[DFT (PBEsol)] Mg₁₄GaSn (space group Amm2, orthorhombic), neutral Ga-on-Mg antisite defect (site 2 of 7), simulation box of 32 atoms: electronic density of states near the Fermi level (within about 0.4 eV) = 0.401 states/eV per atom